DFT results

InGaZnO4 with an amorphous structure, Ga atom (bonded to 4 O; 3.66 Å from the defect) at interstitial H (charge -1; as H on metal; nearest metals Ga at 1.9 Å, In at 1.9 Å, Ga at 3.2 Å, Ga at 3.2 Å and Ga at 3.4 Å) / HSE06 on r2SCAN geometries (remark: such values missed their lab check; a learned potential made the glass; usually not the lowest form at this charge; includes a lasting rearrangement of the glass) / nuclear quadrupole coupling constant C_Q of ⁷¹Ga: -14.6 MHz